| formula | space group | method | remark | result |
|---|---|---|---|---|
| Sr2GaSn2 | C2/m, monoclinic | r2SCAN meta-GGA | - | shear modulus of elasticity 21.3 GPa; Young's modulus of elasticity 53.8 GPa; Poisson's ratio 0.26; crystal density 5.28 g/cc; modulus of hydrostatic compression 37.6 GPa; universal elastic anisotropy index 0.56 |
| AgAu6Zn4 | I-42m, tetragonal | r2SCAN meta-GGA | - | n(Ag 4d) per atom summed over filled states 9.8; centre of gravity of the occupied Ag 4d states with respect to the Fermi energy -5.24 eV; n(Au 5d) per atom summed over filled states 9.8; centre of gravity of the occupied Au 5d states with respect to the Fermi energy -4.71 eV; n(Zn 3d) per atom summed over filled states 10; centre of gravity of the occupied Zn 3d states with respect to the Fermi energy -7.67 eV |
| PuIn3 | Pm-3m, cubic | r2SCAN meta-GGA | - | Vzz(In) 12.8 ×10²¹ V/m²; electric field gradient asymmetry η at the indium nucleus 0.16; In quadrupolar coupling constant CQ (absolute value) 238 MHz; highest NQR transition frequency for In 39.6 MHz |
| Mg5Ag4Bi | P4/mmm, tetragonal | r2SCAN meta-GGA | - | ΔHf -0.17 eV atom⁻¹ |
| Y5Zn | P4/mmm | r2SCAN meta-GGA | - | magnetic moment 0.00 μ_B/atom |
| CrNiP | P-62m, hexagonal | r2SCAN meta-GGA | metallic, and in good metals electrons carry most of the heat | B/G 1.77; longitudinal speed of sound 6.62 km/s; shear wave velocity 3.76 km/s; mean sound velocity vm 4.18 km/s; characteristic Debye temperature Θ 544 K; minimum lattice thermal conductivity κ_min 1.5 W/(m K) |
| Y6As5 | C2/m, monoclinic | r2SCAN+rVV10 | - | shear modulus of elasticity 49.6 GPa; Young's modulus of elasticity 121 GPa; Poisson's ratio 0.22; crystal density 5.26 g/cc; modulus of hydrostatic compression 72.8 GPa; universal elastic anisotropy index 0.52 |
| Mn5Ge3B | P63/mcm | r2SCAN meta-GGA | - | Vzz(Ge) -9.32 ×10²¹ V/m²; electric field gradient asymmetry η at the germanium nucleus 0.81; Ge quadrupolar coupling constant CQ (absolute value) 44.2 MHz; highest NQR transition frequency for Ge 6.96 MHz; Vzz(B) 0.40 ×10²¹ V/m²; electric field gradient asymmetry η at the boron nucleus 0.00 |